First-principles data

HSE06+D3 predicts that antifluorite Mg2Sn (space group Fm-3m) has an energy of formation of -0.26 eV per atom. In the lab, it shows a formation enthalpy of -80.5 kJ/mol (CaF2 type (C1), 298 K).